r²SCAN+rVV10 run on AgAuBr3Cl in Cc finished: formation energy = -0.36 eV/atom
r²SCAN+rVV10 run on Pb2MgF6 in P-3m1 finished: calculated least direct gap = 5.33 eV